Calculated properties

HSE06+D3 gives the S_Cl defect (site 2 of 3) in La2H2Cl3I (P3m1, No. 156) (on 1 of 12 sublattice sites) a lattice constant a of 4.090 Å, a lattice constant c of 13.80 Å, a mean distance from the doped site to its 6 nearest neighbours of 2.917 Å and a change in volume per atom of 0.056 %.
PBEsol predicts that stannite copper iron tin sulfide (remark: not the ground state; doubtful: the moment doesn't fit the electron count, so bands are partly filled on this k-mesh) has a density of states within about 0.4 eV of the Fermi level of 0.400 states/eV per atom, a spin polarisation near the Fermi level of -40.61 % and a largest spin moment on one atom of 2.907 μB.
vdW-DF3-opt2 gives a (010)-oriented surface of intermetallic Zr2CoGa (P2_1/m, No. 11) (d_slab = 3.7 Å) a work function of 4.14 eV.
r²SCAN predicts that the (010) surface of CrZrTaC3 (Imm2) (8.9 Å film) has a work function of 3.93 eV.